Simulation summary

formula & symmetry & functional & result \\
\hline
Pb3AtBr5 & C2/m & r2SCAN+rVV10 & energy above the ground-state hull 74 meV atom⁻¹; D$_{calc}$ 5.80 g/cm3; formation energy E$_{f}$ calculated with spin–orbit coupling (SOC) -0.798 eV atom⁻¹ \\
HfTiGaC & P-3m1 & r2SCAN meta-GGA & V/N 15 Å^3/atom \\